Task: estimate the r²SCAN+D3(BJ) result for ordered Mg0.25Zn0.75S0.5Se0.5 in R3m (uniaxial [0001] strain of +0.5%).
Answer: computed band gap 2.09 eV

Task: estimate the AM05 result for Mn3Pt2 in P4/mmm (remark: not the ground state; doubtful).
Answer: computed band gap 0.00 eV